First-principles data

Within PBEsol on HSE06 geometries, Ti on Si's site next to a vacancy of Si in 4H-SiC in P63mc (4H polytype, charge -2, spin 1, on the hexagonal site of Si and the quasi-cubic site of Si, about Cs symmetry, nucleus: C with 3 Si at 1.84 Å, 3.33 Å from the atom with the most spin) is found to have an A_iso(¹³C) of 45.5 MHz, a ¹³C anisotropic hyperfine parameter b (A∥ = a + 2b) of 20.7 MHz and a net spin within the atom's Voronoi cell of 0.481 electrons.
The (C_O + Sn_Si) complex in α-quartz silicon(IV) oxide in P3₂21 (charge -1, spin 1/2, about C1 symmetry, nucleus: C with 1 Si at 1.78 Å and 1 Sn at 2.02 Å, part of the defect and with the most spin) was studied in r2SCAN on HSE06 geometries (remark: in a test radical the isotropic part was over 25% off the all-electron value), where its A_iso(¹³C) equals 123 MHz and its ¹³C anisotropic hyperfine parameter b (A∥ = a + 2b) equals 68.2 MHz.